First-principles data

Calculations on gaseous Rh(NH3)⁻ (triplet, in loosely held pieces, anion of: amminerhodium) with ωB97X-D3(BJ) yield a Rh–N distance of 3.418 Å.